| Crystal | Case | Method | Remark | Result |
|---|---|---|---|---|
| anatase TiO2 (I41/amd) doped with W on 6.25% of the Ti sites (1.8×10²¹ cm⁻³) | periodic dopants in charge state q = 0, undoped lattice parameters from r2SCAN, w/o SOC | TASK on r²SCAN geometries | the same calculation in HSE06 missed its lab check | electron optical mass (pristine host, rigid-band model, same carrier concentration) 1.46 m_e; unscreened plasma frequency ħω_p (rigid-band model of the undoped host, same electron density) 1.86 eV |
| α-Ga2O3 (R-3c) with 1.56 at.% of the Ga sublattice occupied by Sn (6.5×10^20 cm^-3) | periodic dopants in charge state q = 0, undoped lattice parameters from r2SCAN, w/o SOC | r2SCAN | the same calculation in HSE06 missed its lab check | electron optical mass (pristine host, rigid-band model, same carrier concentration) 0.374 m_e; unscreened plasma frequency ħω_p (rigid-band model of the undoped host, same electron density) 1.55 eV |
| BP (F-43m) at a substitutional S doping level of 6.7×10²⁰ cm⁻³ (P-site dopant fraction x = 1.56%) | periodic dopants in charge state q = 0, undoped lattice parameters from r2SCAN, w/o SOC | r2SCAN | the same calculation in HSE06 missed its lab check | electron optical mass (pristine host, rigid-band model, same carrier concentration) 0.376 m_e; unscreened plasma frequency ħω_p (rigid-band model of the undoped host, same electron density) 1.57 eV |
| AlP (F-43m) at a substitutional Se doping level of 7.6×10²⁰ cm⁻³ (P-site dopant fraction x = 3.12%) | periodic dopants in charge state q = 0, undoped lattice parameters from r2SCAN, w/o SOC | TASK on r²SCAN geometries | the same calculation in HSE06 missed its lab check | electron optical mass (pristine host, rigid-band model, same carrier concentration) 0.405 m_e; unscreened plasma frequency ħω_p (rigid-band model of the undoped host, same electron density) 1.61 eV |
| GaP (F-43m) at a substitutional Zn doping level of 7.7×10²⁰ cm⁻³ (Ga-site dopant fraction x = 3.12%) | periodic dopants in charge state q = 0, undoped lattice parameters from r2SCAN, w/o SOC | HSE06 on r²SCAN geometries | this method missed its lab check | rigid-band optical mass of the undoped host at the same hole density 0.451 m_e; bare plasma energy for the same number of holes in the rigid bands of the undoped host 1.54 eV |
| AlP (F-43m) at a substitutional Zn doping level of 3.8×10²⁰ cm⁻³ (Al-site dopant fraction x = 1.56%) | periodic dopants in charge state q = 0, undoped lattice parameters from r2SCAN, w/o SOC | r2SCAN | the same calculation in HSE06 missed its lab check | rigid-band optical mass of the undoped host at the same hole density 0.627 m_e; bare plasma energy for the same number of holes in the rigid bands of the undoped host 0.914 eV |
| GaAlAs2 (P-4m2) at a substitutional Zn doping level of 1.4×10²¹/cm³ (12.5% of Ga positions) | ordered alloy, periodically repeated neutral dopants, lattice constants fixed at the undoped r2SCAN values, no SOC | TASK on r²SCAN geometries | the same calculation in HSE06 missed its lab check | rigid-band optical mass of the undoped host at the same hole density 0.503 m_e; bare plasma energy for the same number of holes in the rigid bands of the undoped host 1.94 eV |
| InAlP2 (P-4m2) with Mg on 6.25% of the In sites (6.8×10²⁰ cm⁻³) | ordered alloy, periodic array of neutral dopants, at the undoped r2SCAN lattice, no spin-orbit coupling | LAK on r²SCAN geometries | the same calculation in HSE06 missed its lab check | rigid-band optical mass of the undoped host at the same hole density 0.700 m_e; bare plasma energy for the same number of holes in the rigid bands of the undoped host 1.16 eV |
| 2H-WSe2:P (P63/mmc, [P] = 3.2×10²⁰ cm⁻³, 1% of Se sites) | bulk layered compound, periodic impurities in the neutral charge state, lattice vectors from r2SCAN+rVV10 before doping, SOC off | LAK on r²SCAN+rVV10 geometries | the same calculation in HSE06 missed its lab check; the sampled k-points may miss some valleys | hole effective mass from the plasma frequency (undoped host in jellium, same p) 0.828 m_e; unscreened plasma frequency ħω_p (undoped host, same hole density, compensating jellium) 0.733 eV |
| α-Ga2O3 (R-3c) with 1.04 at.% of the O sublattice occupied by H (6.5×10^20 cm^-3) | periodic dopants in charge state q = 0, undoped lattice parameters from r2SCAN, w/o SOC | r2SCAN | the same calculation in HSE06 missed its lab check | electron optical mass (pristine host, rigid-band model, same carrier concentration) 0.374 m_e; unscreened plasma frequency ħω_p (rigid-band model of the undoped host, same electron density) 1.55 eV |
| GaAlAs2 (P-4m2) with Cd on 6.25% of the Ga sites (6.8×10²⁰ cm⁻³) | ordered alloy, periodic array of neutral dopants, at the undoped r2SCAN lattice, no spin-orbit coupling | TASK on r²SCAN geometries | the same calculation in HSE06 missed its lab check | rigid-band optical mass of the undoped host at the same hole density 0.479 m_e; bare plasma energy for the same number of holes in the rigid bands of the undoped host 1.40 eV |
| BAs (F-43m) at a substitutional Ge doping level of 5.7×10²⁰ cm⁻³ (B-site dopant fraction x = 1.56%) | periodic dopants in charge state q = 0, undoped lattice parameters from r2SCAN, w/o SOC | TASK on r²SCAN geometries | the same calculation in HSE06 missed its lab check | electron optical mass (pristine host, rigid-band model, same carrier concentration) 0.312 m_e; unscreened plasma frequency ħω_p (rigid-band model of the undoped host, same electron density) 1.59 eV |
| AlP (F-43m) with a substitutional tin concentration of 1.5×10²¹ cm⁻³ (6.25% of the aluminum sublattice) | periodic dopants in charge state q = 0, undoped lattice parameters from r2SCAN, w/o SOC | HSE06 on r²SCAN geometries | this method missed its lab check | electron optical mass (pristine host, rigid-band model, same carrier concentration) 0.444 m_e; unscreened plasma frequency ħω_p (rigid-band model of the undoped host, same electron density) 2.17 eV |
| 2H-MoS2:Nb (P63/mmc, [Nb] = 5.8×10²⁰ cm⁻³, 3.12% of Mo sites) | bulk layered compound, periodic impurities in the neutral charge state, lattice vectors from r2SCAN+rVV10 before doping, SOC off | TASK on r²SCAN+rVV10 geometries | the same calculation in HSE06 missed its lab check | rigid-band optical mass of the undoped host at the same hole density 0.811 m_e; bare plasma energy for the same number of holes in the rigid bands of the undoped host 0.990 eV |
| AlP (F-43m) at a substitutional Se doping level of 3.8×10²⁰ cm⁻³ (P-site dopant fraction x = 1.56%) | periodic dopants in charge state q = 0, undoped lattice parameters from r2SCAN, w/o SOC | TASK on r²SCAN geometries | the same calculation in HSE06 missed its lab check | electron optical mass (pristine host, rigid-band model, same carrier concentration) 0.374 m_e; unscreened plasma frequency ħω_p (rigid-band model of the undoped host, same electron density) 1.18 eV |
| AlP (F-43m) with Mg on 3.12% of the Al sites (7.6×10²⁰ cm⁻³) | periodic array of neutral dopants, at the undoped r2SCAN lattice, no spin-orbit coupling | TASK on r²SCAN geometries | the same calculation in HSE06 missed its lab check | rigid-band optical mass of the undoped host at the same hole density 0.631 m_e; bare plasma energy for the same number of holes in the rigid bands of the undoped host 1.29 eV |
| 2H-WSe2:Cl (P63/mmc, [Cl] = 3.2×10²⁰ cm⁻³, 1% of Se sites) | bulk layered compound, periodic impurities in the neutral charge state, lattice vectors from r2SCAN+rVV10 before doping, SOC off | TASK on r²SCAN+rVV10 geometries | the same calculation in HSE06 missed its lab check | electron optical mass (pristine host, rigid-band model, same carrier concentration) 0.573 m_e; unscreened plasma frequency ħω_p (rigid-band model of the undoped host, same electron density) 0.881 eV |
| 2H-MoS2 (P63/mmc) with Sb on 2.08% of the S sites (7.7×10²⁰ cm⁻³) | bulk layered crystal, periodic array of neutral dopants, at the undoped r2SCAN+rVV10 lattice, no spin-orbit coupling | r²SCAN on r²SCAN+rVV10 geometries | the same calculation in HSE06 missed its lab check | rigid-band optical mass of the undoped host at the same hole density 0.858 m_e; bare plasma energy for the same number of holes in the rigid bands of the undoped host 1.11 eV |
| GaP (F-43m) with Mg on 1.56% of the Ga sites (3.9×10²⁰ cm⁻³) | periodic array of neutral dopants, at the undoped r2SCAN lattice, no spin-orbit coupling | TASK on r²SCAN geometries | the same calculation in HSE06 missed its lab check | rigid-band optical mass of the undoped host at the same hole density 0.423 m_e; bare plasma energy for the same number of holes in the rigid bands of the undoped host 1.12 eV |
| cubic SrTiO3 (Pm-3m) with Sb/(Sb+Ti) = 3.7% (6.2×10²⁰ cm⁻³) | periodic dopants in charge state q = 0, undoped lattice parameters from r2SCAN, w/o SOC | LAK on r²SCAN geometries | the same calculation in HSE06 missed its lab check; forms that distort the whole host were lower | electron optical mass (pristine host, rigid-band model, same carrier concentration) 0.748 m_e; unscreened plasma frequency ħω_p (rigid-band model of the undoped host, same electron density) 1.07 eV |